{"formula": "Zr3PdAu2Zn3", "sg": "#189", "xc": "DFT (PBEsol)", "elastic stiffness coefficient c33 [GPa]": 124.5, "elastic stiffness coefficient c44 [GPa]": 66.36, "Poisson's ratio (Hill)": 0.353, "aggregate compressional wave velocity V_P [km s⁻¹]": 4.304, "polycrystalline transverse sound velocity [km s⁻¹]": 2.050, "Debye characteristic temperature from elastic data [K]": 265.6}
{"formula": "HfPt7", "sg": "#139", "xc": "DFT (PBEsol)", "elastic stiffness coefficient c33 [GPa]": 357.4, "elastic stiffness coefficient c44 [GPa]": 111.1, "Poisson's ratio (Hill)": 0.351, "aggregate compressional wave velocity V_P [km s⁻¹]": 4.307, "polycrystalline transverse sound velocity [km s⁻¹]": 2.061, "Debye characteristic temperature from elastic data [K]": 277.0}
{"formula": "Hf4InC2Sb", "sg": "#187", "xc": "DFT (PBEsol)", "elastic stiffness coefficient c33 [GPa]": 261.3, "elastic stiffness coefficient c44 [GPa]": 99.85, "Poisson's ratio (Hill)": 0.259, "aggregate compressional wave velocity V_P [km s⁻¹]": 4.659, "polycrystalline transverse sound velocity [km s⁻¹]": 2.656, "Debye characteristic temperature from elastic data [K]": 341.3}
{"formula": "La12PdAuIn4", "sg": "#189", "xc": "DFT (PBEsol)", "elastic stiffness coefficient c33 [GPa]": 49.38, "elastic stiffness coefficient c44 [GPa]": 23.23, "highest phonon frequency at q = 0 for the cell used in the calculation [cm⁻¹]": 128.5, "Poisson's ratio (Hill)": 0.322, "aggregate compressional wave velocity V_P [km s⁻¹]": 2.992, "polycrystalline transverse sound velocity [km s⁻¹]": 1.534}
{"formula": "Hf4InGaN2", "sg": "#187", "xc": "DFT (PBEsol)", "elastic stiffness coefficient c33 [GPa]": 261.9, "elastic stiffness coefficient c44 [GPa]": 112.6, "Poisson's ratio (Hill)": 0.242, "aggregate compressional wave velocity V_P [km s⁻¹]": 4.960, "polycrystalline transverse sound velocity [km s⁻¹]": 2.894, "Debye characteristic temperature from elastic data [K]": 381.1}
{"formula": "Nb2Cr3Si", "sg": "P63/mmc", "xc": "hybrid DFT (HSE06)", "elastic stiffness coefficient c33 [GPa]": 464.9, "elastic stiffness coefficient c44 [GPa]": 121.2, "Poisson's ratio (Hill)": 0.276}
{"formula": "Hf6Si2P", "sg": "#189", "xc": "DFT (PBEsol)", "elastic stiffness coefficient c33 [GPa]": 221.6, "elastic stiffness coefficient c44 [GPa]": 107.7, "Poisson's ratio (Hill)": 0.254, "aggregate compressional wave velocity V_P [km s⁻¹]": 4.819, "polycrystalline transverse sound velocity [km s⁻¹]": 2.767, "Debye characteristic temperature from elastic data [K]": 348.7}
{"formula": "Ba2PdAu6Si", "sg": "#166", "xc": "DFT (PBEsol)", "elastic stiffness coefficient c33 [GPa]": 105.2, "elastic stiffness coefficient c44 [GPa]": 24.08, "Poisson's ratio (Hill)": 0.383, "aggregate compressional wave velocity V_P [km s⁻¹]": 3.162, "polycrystalline transverse sound velocity [km s⁻¹]": 1.376, "Debye characteristic temperature from elastic data [K]": 161.7}
{"formula": "Ir8In", "sg": "#139", "xc": "DFT (PBEsol)", "elastic stiffness coefficient c33 [GPa]": 528.8, "elastic stiffness coefficient c44 [GPa]": 182.9, "Poisson's ratio (Hill)": 0.288, "aggregate compressional wave velocity V_P [km s⁻¹]": 5.067, "polycrystalline transverse sound velocity [km s⁻¹]": 2.765, "Debye characteristic temperature from elastic data [K]": 375.4}
{"formula": "Zr10Ga3Bi3", "sg": "#189", "xc": "DFT (PBEsol)", "elastic stiffness coefficient c33 [GPa]": 207.5, "elastic stiffness coefficient c44 [GPa]": 49.56, "Poisson's ratio (Hill)": 0.296}
{"formula": "Co2ZrSi2", "sg": "#139", "xc": "DFT (r2SCAN)", "elastic stiffness coefficient c33 [GPa]": 355.8, "elastic stiffness coefficient c44 [GPa]": 130.2, "Poisson's ratio (Hill)": 0.238, "aggregate compressional wave velocity V_P [km s⁻¹]": 7.447, "polycrystalline transverse sound velocity [km s⁻¹]": 4.364, "Debye characteristic temperature from elastic data [K]": 608.3}
{"formula": "Sc2Zn3Al", "sg": "#194", "xc": "DFT (PBEsol)", "elastic stiffness coefficient c33 [GPa]": 179.9, "elastic stiffness coefficient c44 [GPa]": 62.95, "Poisson's ratio (Hill)": 0.227, "aggregate compressional wave velocity V_P [km s⁻¹]": 5.784, "polycrystalline transverse sound velocity [km s⁻¹]": 3.438, "Debye characteristic temperature from elastic data [K]": 445.1}